A (110) film of CdTe (about 12 Å thick, with Se for the outermost Te) was studied in PBE, where its calculated minimum direct band gap equals 0.981 eV. The (110) surface of Mg3ZnS4 (P4/mmm) (12.7 Å film) was studied in HSE06@PBE, where its calculated minimum direct band gap equals 2.670 eV.